Simulation summary

[r2SCAN+rVV10] trigonal Cr₂VS₆ [P3̄1m]: E_form = -0.9 eV atom⁻¹
[WC] cubic Ru₂Lu [Fd3̄m]: E_form = -0.3 eV atom⁻¹
[GGA-PBEsol] tetragonal B₂CS [I4̄2d]: E_form = -0.2 eV atom⁻¹
[HSE] monoclinic Sn₂CdBaTe₄ [P2/m] (remark: doubtful: it includes the strain energy of another functional's geometry): E_form = -0.7 eV atom⁻¹
[GGA-PBEsol] monoclinic Hg₃PbMg₂Se₃Te₃ [Cm]: E_form = -0.5 eV atom⁻¹
[PET-MAD-S 1.6 (machine-learned potential)] monoclinic Bi₂Sc₆SbS₃ [C2/m]: E_form = -1.5 eV atom⁻¹
[r2SCAN+SOC] cubic PtMgSi [F4̄3m]: E_form = -0.6 eV atom⁻¹
[MACE-MPA-0 (machine-learned potential)] tetragonal TaTiZn [P4/nmm]: E_form = -0.1 eV atom⁻¹
[r²SCAN] trigonal Mg₂CaSbAs [P3m1]: E_form = -1.0 eV atom⁻¹
[vdW-DF-cx] orthorhombic AuCs₄Br₃ [Cmmm]: E_form = -1.7 eV atom⁻¹
[MS2] cubic ZrC: E_form = -1.0 eV atom⁻¹; vs measured: formation enthalpy = -45 kcal/mol, or -0.976 eV/atom (NaCl type)
[r²SCAN] tetragonal ordered InAs₀.₈₇₅Sb₀.₁₂₅ [P4̄m2]: E_form = -0.4 eV atom⁻¹
[GGA-PBEsol] rhombohedral Sc₂PO [R3̄m]: E_form = -2.2 eV atom⁻¹
[PET-OMat-S (machine-learned potential)] CaCdZn2Se4 [Pmm2]: E_form = -0.9 eV atom⁻¹
[r²SCAN] monoclinic Mo₂TiZrSi₄ [Pm]: E_form = -0.5 eV atom⁻¹
[LAK] CaZrO3 [R-3c] (remark: doubtful: it includes the strain energy of another functional's geometry): E_form = -3.6 eV atom⁻¹; vs measured: CaZrO3 (Pnma): formation enthalpy = -1766.9 kJ/mol (298 K)